First-principles data

Cs2SrF4 (I4/mmm) (at 4 GPa) was studied in GGA-PBEsol, where its minimum optical phonon frequency ω_min at the Γ point (imaginary modes negative) equals 23.42 cm-1.
Within GGA-PBEsol, Ca2Au2AsP (P3m1) (+5.4% shear strain between [0001] and [11-20]) is found to have a minimum optical phonon frequency ω_min at the Γ point (imaginary modes negative) of 18.68 cm-1.
Within GGA-PBEsol, GaAl3P2Sb2 (P-4m2) (-1% uniaxial strain along [001]) is found to have a minimum optical phonon frequency ω_min at the Γ point (imaginary modes negative) of 49.43 cm-1.
Within GGA-PBEsol, BiSbV2O8 (P2) (+3% biaxial strain in the (100) plane) is found to have a minimum optical phonon frequency ω_min at the Γ point (imaginary modes negative) of 18.39 cm-1, a ⟨ε_∞⟩ of 4.526 and a direction-averaged n(0) of 2.127.
BaOCl (C2/m) was studied in PBEsol+D3, where its minimum optical phonon frequency ω_min at the Γ point (imaginary modes negative) equals 73.15 cm-1.
Within GGA-PBEsol, magnesium tin nitride (MgSnN2) (Cm) is found to have a minimum optical phonon frequency ω_min at the Γ point (imaginary modes negative) of 101.2 cm-1.
Within GGA-PBEsol, NbCoAg (P63/mmc) is found to have a minimum optical phonon frequency ω_min at the Γ point (imaginary modes negative) of 48.17 cm-1.
Within r2SCAN+rVV10, SnPbGe2Te6 (P312) (-0.5% biaxial strain in the (0001) plane) is found to have a minimum optical phonon frequency ω_min at the Γ point (imaginary modes negative) of 26.21 cm-1.